Calculated properties

When CaTa8C8 (Cmmm) is calculated with r2SCAN, the ΔH$_f$ is -0.51 eV atom⁻¹.
When the mercury cadmium zinc selenide Hg$_3$CdZn$_4$Se$_8$ (P-4, #81) is calculated with r2SCAN+rVV10, the ΔH$_f$ is -0.59 eV atom⁻¹.
We ran r2SCAN+rVV10 on CuBS$_2$ (P4$_1$2$_1$2, #92) and found that its ΔH$_f$ is -0.36 eV atom⁻¹.
When Ti11Ta7Sn9C12 (P31m) is calculated with r2SCAN, the ΔH$_f$ is -0.71 eV atom⁻¹.
We ran r2SCAN on BeSiP$_2$ (Pna2$_1$, #33) and found that its ΔH$_f$ is -0.44 eV atom⁻¹.
We ran r2SCAN+rVV10 on the cesium indium sulfide CsInS$_2$ (C2/c, #15) and found that its ΔH$_f$ is -1.21 eV atom⁻¹.
When the osmium boride Os$_3$B$_4$ (P6$_3$/mmc, #194) is calculated with r2SCAN, the ΔH$_f$ is -0.28 eV atom⁻¹.
We ran r2SCAN on La$_2$Ir intermetallic (R-3m, #166) and found that its ΔH$_f$ is -0.69 eV atom⁻¹.
When MgRh$_2$Pb intermetallic (Pmma, #51) is calculated with r2SCAN, the ΔH$_f$ is -0.28 eV atom⁻¹.
We ran r2SCAN+rVV10 on the mercury tin selenide Hg$_4$SnSe$_6$ (C222, #21) and found that its ΔH$_f$ is -0.27 eV atom⁻¹.
When MgZn4O5 (I-4) is calculated with r2SCAN, the ΔH$_f$ is -1.87 eV atom⁻¹.
When Ti2ZnSb3 (R3m) is calculated with r2SCAN, the ΔH$_f$ is -0.29 eV atom⁻¹.